First-principles data

We ran r²SCAN on a Ga atom (bonded to 4 O; 3.64 Å from the defect) at interstitial H (charge -1; as a hydroxyl; nearest metals Ga at 2.4 Å, Zn at 2.5 Å, Zn at 3.1 Å, Ga at 3.1 Å and Zn at 3.2 Å) in amorphous Ga-Zn-O with Ga:Zn = 2:1 (remark: not checked against measurements; a learned potential made the glass; it may ionize in a larger cell; metals trap two of the electrons; without the cell's charged background, about 0.2 eV higher per unit of positive charge; with the core hole its sign may differ) and found that its initial-state contribution to the Ga 1s binding energy shift from the average over Ga atoms in the defect-free film is -0.43 eV and its initial-state Ga 1s core-level shift (CLS) from the same atom's binding energy in the pristine structure is -0.36 eV. When an O atom (bonded to 2 In and 2 Zn; to 1 In and 2 Zn without the defect; 3.02 Å from the defect) at interstitial H (charge -1; as a hydroxyl; nearest metals In at 2.2 Å, In at 2.5 Å, Zn at 2.5 Å, In at 2.9 Å and Zn at 3.2 Å) in amorphous In-Zn-O with In:Zn = 2:1 is calculated with LAK on r²SCAN geometries (remark: such values missed their lab check; a learned potential made the glass; it may ionize in a larger cell; metals trap two of the electrons, and in HSE06 such forms are almost never as stable as charge +1), the oxygen-17 quadrupolar coupling C_Q is -3.14 MHz. We ran RPBE//rev-vdW-DF2 on the reaction CoCp(CO)2(g) + 6 H2O2(g) → Co(s) + 7 CO2(g) + 17/2 H2(g) (remark: this method missed its lab check, putting depositions too far uphill) and found that its electronic contribution to the reaction energy is -17.27 eV, its reaction free energy ΔG(T = 200 °C, p<sub>i</sub> = 1 bar for each gas) is -23.41 eV, its reaction free energy ΔG(T = 300 °C, p<sub>i</sub> = 1 bar for each gas) is -24.36 eV and its reaction free energy ΔG(T = 400 °C, p<sub>i</sub> = 1 bar for each gas) is -25.33 eV. We ran PBEsol on HSE06 geometries on a substitutional Y impurity at the Hf site (YHf) in ordered Hf<sub>0.5</sub>Zr<sub>0.5</sub>O<sub>2</sub> (Pc) (polar orthorhombic phase, Hf and Zr in alternate (001) planes, charge +1, spin 1, about C1 symmetry, nucleus: Zr with 7 O at 2.06 to 2.24 Å, 4.21 Å from the atom with the most spin) (remark: a lower, rearranged state exists; the defect's images may have set the spin's place; the isotropic part lacks core polarization) and found that its Zr-91 spin-dipolar hyperfine constant A<sub>dip</sub> (A∥ = A<sub>iso</sub> + 2A_dip) is -0.16 MHz. We ran r²SCAN on HSE06 geometries on the complex formed by a substitutional Nb impurity at the Zr site and a missing O atom (NbZr–VO) in monoclinic ZrO<sub>2</sub> (P2<sub>1</sub>/c) (charge 0, spin 1/2, on the O site with 4 Zr at a mean 2.21 Å, about C1 symmetry, nucleus: Nb with 6 O at 2.04 to 2.26 Å, part of the defect and with the most spin) (remark: not checked against measurements) and found that its nuclear quadrupole coupling constant for niobium-93 is -82.1 MHz. We ran HSE06 on the complex formed by a substitutional S impurity at the O site and a substitutional Sn impurity at the Si site (SO–SnSi) in α-quartz SiO<sub>2</sub> (charge +1, spin 1/2, about C1 symmetry, nucleus: Si with 3 O at 1.58 to 1.59 Å and 1 S at 2.17 Å, 2.17 Å from the atom with the most spin) and found that its site spin magnetisation (Voronoi-cell integration) is -0.001 electrons, its local s-channel spin population (PAW-sphere projection) is -0.002 electrons, its local p-channel spin population (PAW-sphere projection) is -0.006 electrons and its d-projected spin magnetization within the atom's PAW sphere is -0.001 electrons. When the dissociation of adsorbed SiI<sub>2</sub> into adsorbed SiI and I on the Co/Si-terminated CoSi<sub>2</sub>(110) surface is calculated with harmonic transition-state theory on RPBE//rev-vdW-DF2 (remark: an adsorbate has partly split), the log10 k<sub>fwd</sub> (s⁻¹) at 200 °C is 10.2, the log10 k<sub>fwd</sub> (s⁻¹) at 300 °C is 10.6 and the log10 k<sub>fwd</sub> (s⁻¹) at 400 °C is 10.9. When the reaction SiH3* → SiH2* + H* (further dissociation; following SiH3(NiPr2) → SiH3* + NiPr2*; the grafted Si is bonded to one Ge of the surface) on bare Ge(100) surface with buckled (asymmetric) dimers ordered p(2×2) (1.28 nm² cell) is calculated with r²SCAN+rVV10 (remark: not checked against measurements; a lower path may exist; a spin crossing wasn't calculated; a structure isn't fully relaxed), the barrier height is 1.36 eV. When the band of the skeletal bend at N bonded to two C and Si (mixed with the motion of the slab's own bonds; one mode per cell) at the reacting site after the step HfCp(NMe2)3 → Hf(C5H5)(NMe2)2* + NMe2* on clean (100) face of silicon with p(2×2)-ordered buckled dimers (1.2 nm² cell) is calculated with rev-vdW-DF2 (remark: the product may have lower forms), the ν̃_harm is 379 cm⁻¹. When the 48 Ga atoms in amorphous multicomponent oxide with In, Ga and Zn cations in a mole ratio of 1:4:1 (defect-free, quenched sample 3) is calculated with HSE06 on r²SCAN geometries (remark: such values missed their lab check; a learned potential made the glass), the mean absolute ⁷¹Ga quadrupolar coupling constant C_Q over all sites is 16.4 MHz, the mean absolute ⁷¹Ga quadrupolar coupling constant C_Q over the 31 sites coordinated by 4 O atoms is 17.3 MHz and the mean absolute ⁷¹Ga quadrupolar coupling constant C_Q over the 16 sites coordinated by 5 O atoms is 15.0 MHz. We ran B3LYP-D4/C-PCM on the first transition state in the aqueous cleavage of the Sn-O bond of SnF3-OSn(OH)3 (a cluster model of SnO2) by HF with H3O⁺ (3 further explicit waters, etchant at 1 mol/L, its parts already together, a path on which the metal first binds the new group; at this point: Sn-F forms and H transfer) and found that its r(Sn–O_leaving) is 2.181 angstrom, its absolute value of the imaginary frequency is 72 cm⁻¹, its length of the forming Sn–F bond is 2.586 angstrom and its angle between the forming bond and the leaving-group bond is 68 °. We ran ωB97M-V/SMD//B3LYP-D4 on the aqueous cleavage of the Si-Si bond of SiH2(SiH3)-SiH3 (a cluster model of silicon) by OH⁻ (no further explicit waters, etchant at 1 mol/L, associative path) (remark: this method missed its lab check; no saddle was found, so a constrained structure stands in for it; with so few waters the separated reactants lie too high, so the etchant seems too reactive) and found that its second-transition-state electronic energy ΔE measured from the isolated reactants (Si–Si bond scission) is -33.2 kJ mol⁻¹.